Computed values

[r2SCAN+U] Fe3CoLi2O6 (C2/m): largest atomic moment = 3.97 μB
[optB88-vdW] PbTl3SBr3 (R3m): volume = 32 Å³/atom
[r2SCAN+D4] SiCH5Br (Cmc2_1): calculated least direct gap = 5.78 eV
[r2SCAN+U] FeLi2O3 (C2/c): lead of parallel spins over the best other order = -11 meV per magnetic atom
[DFT (r2SCAN)] UY3N4 (Pm-3m): density = 7.93 g/cm³, energy above competing phases = 44 meV/atom, cohesive energy = 6.45 eV/atom, states at Fermi level = 0.31 per eV per atom
[hybrid DFT (HSE06)] K2CaPdF6 (R-3): largest atomic moment = 1.48 μB, magnetisation = 0.00 T, lead of parallel spins over the best other order = -2 meV per magnetic atom
[r2SCAN+U] MoFeMn2O6 (P1): density = 5.38 g/cm³, energy above competing phases = 65 meV/atom
[r2SCAN+U] NiLa3O6 (P2/m) (remark: the magnetic order is undecided): net magnetic moment = 0.1 μB/atom
[r2SCAN+rVV10] FeCsTe2 (I-4m2): volume = 35 Å³/atom
[DFT (PBE)] CsKPt2Te4 (Cm): formation energy = -0.6 eV/atom
[DFT (r2SCAN)] Ag2BaS2 (P-3m1): net magnetic moment = 0.0 μB/atom
[hybrid DFT (HSE06)] Na3BO3 (P63/m): calculated band gap = 4.5 eV
[DFT (PBE)] CoSbAs (P2_1/c): net magnetic moment = 0.0 μB/atom
[hybrid DFT (HSE06)] AuLiCs2I6 (I4/mmm): calculated least direct gap = 1.36 eV
[r2SCAN+rVV10] NiZn2F6 (P-31m): largest atomic moment = 1.73 μB, magnetisation = 0.00 T, lead of parallel spins over the best other order = -2 meV per magnetic atom
[DFT (r2SCAN)] Ni4FeP (Cmcm): formation energy = -0.2 eV/atom
[DFT (PBE)] ZrK2S3 (Cmc2_1): density = 2.47 g/cm³, energy above competing phases = -120 meV/atom, cohesive energy = 4.36 eV/atom
[r2SCAN+rVV10] Ga5AgTe8 (P-42m): net magnetic moment = 0.0 μB/atom
[hybrid DFT (HSE06)] BaK2S2 (P-3m1): calculated least direct gap = 3.60 eV
[DFT (r2SCAN)] Al8Ni4Sc (I4/mmm): calculated band gap = 0.0 eV
[DFT (r2SCAN)] ordered LaZr0.5Ti0.5Sb (P-4m2): largest atomic moment = 0.82 μB, magnetisation = 0.06 T, size of the spin polarisation at Fermi level = 43 %, lead of parallel spins over the best other order = 5 meV per magnetic atom
[r2SCAN+U] Fe3NiLiO6 (C2): formation energy = -1.6 eV/atom
[DFT (r2SCAN)] LaAsTe (Pnma): net magnetic moment = 0.0 μB/atom
[PBEsol+DMFT at 600 K, paramagnetic] CrCaSb (P4/nmm), double counting: following, kelvin: 600: paramagnet's gap by DMFT = 0.3 eV, paramagnet's largest lasting local moment along one axis by DMFT = 4.6 μB, largest instantaneous local moment along one axis by DMFT = 4.61 μB